Calculations on the reaction Ru(C6H6)(chd)* → Ru(cyclo[CH2CHCHCHCHCH])(C6H6)* + H* on Ru(0001) (chd: 1,3-cyclohexadiene) with harmonic transition-state theory on optB88-vdW//rev-vdW-DF2 (remark: the same calculation in rev-vdW-DF2 missed its lab check on barriers; an adsorbate's ring lies on the surface, and has nearly left its metal) yield a log10 of the reverse rate constant in s⁻¹ at 300 °C, per site at unit coverages of -17.3.

Calculations on the reaction RhCp(CO)2* + O* → Rh(CO)2* + cyclo[CH(O)CHCHCHCH]* on Rh(211) with harmonic transition-state theory on r2SCAN+rVV10//rev-vdW-DF2 (remark: the same calculation in rev-vdW-DF2 missed its lab check on barriers; the barrier may be far too high, as the path may not begin at the reactant's lowest pose; the slab's lower magnetic state isn't used) yield a log10 of the reverse rate constant in s⁻¹ at 300 °C, per site at unit coverages of 3.3.